At the ωB97X-D3(BJ) level, the product complex of the gas-phase abstraction NbH3Cp2 + Cl → NbH2Cp2 + HCl (doublet) shows a length of the Nb–H bond that is cleaved in the reaction of 2.71 Å, a Mayer bond order of the Nb–H bond broken in the reaction of 0.07, a Cl–H separation for the bond created by the reaction of 1.33 Å and a Cl–H Mayer BO (bond made in the reaction) of 0.84.
According to ωB97X-D3(BJ), the gas-phase insertion NbH3Cp2 + SiCl2 → NbH2(SiHCl2)Cp2 has a d(Nb-H) for the reacting bond of reactant 1 of 1.74 Å, a Nb-H Mayer BO (reacting bond, reactant 1) of 0.85 and a Hirshfeld stockholder charge of the first reactant's niobium atom of 0.41 e.